Simulation summary

Task: estimate the r2SCAN+rVV10 result for a freestanding rutile-type TiO2 (P42/mnm) nanosheet with (101) faces and a thickness of 6 cation layers ((2×1) cell, 5 HF(ads)/50 Å² on each side) (remark: not checked against measurements).
Answer: surface stress f_xx (x along the 9.17 Å cell edge, tensile > 0) -1.19 N/m, tension-positive surface stress at right angles to the cell's 9.17 Å side -0.93 N/m and magnitude of the surface stress f_xy (x along the 9.17 Å cell edge) 0.29 N/m